Computed values

| formula | space group | case | theory | frequency below which heat is carried in 100 nm grains (50%) [cm-1] | frequency below which heat is carried in 100 nm grains (90%) [cm-1] |
|---|---|---|---|---|---|
| Mg3RuO6 | R-3 | at 300 K | r2SCAN | 83 | 296 |
| NdSBr | P2_1/c, No. 14 | T/K = 600 | r2SCAN+rVV10 | 58 | 252 |
| Ca6GaN5 | P6_3/mcm, No. 193 | T/K = 600 | r2SCAN | 92 | 242 |
| Cu2FeAsO6 | P1 | at 600 K | r2SCAN+U | 91 | 233 |
| CsLaZnTe3 | Cmcm, No. 63 | T/K = 300 | r2SCAN+rVV10 | 33 | 108 |
| KAu(IO3)4 | C2, No. 5 | T/K = 300 | r2SCAN | 32 | 262 |
| KBiS2 | R-3m | at 300 K | r2SCAN+rVV10 | 69 | 146 |
| Ca2ScAlS5 | Cmc2_1, No. 36 | T/K = 600 | r2SCAN | 94 | 291 |